Calculations on hexagonal MoCo2 (P63/mmc) with DFT (PBEsol) yield an elastic constant C33 of 531.8 GPa, an elastic constant C44 of 106.5 GPa, a Poisson's ratio (Hill average) of 0.299, a longitudinal speed of sound in a polycrystal of 6.881 km/s, a transverse speed of sound in a polycrystal of 3.685 km/s and an elastic Debye temperature of 541.8 K.
With DFT (r2SCAN), we obtain for monoclinic Ti5Co6Cu (C2/m) a lattice constant a of 7.333 Å, a lattice constant b of 12.04 Å and a lattice constant c of 4.045 Å.